Simulation summary

AlMn5 (P2/m), (10-1)-oriented surface
functional: DFT (r2SCAN)
remark: perhaps lowered by a distortion
surface energy: 1.79 J/m2

Zn2Zr4S (Fd-3m), (311)-oriented surface
functional: DFT (r2SCAN)
surface energy: 1.61 J/m2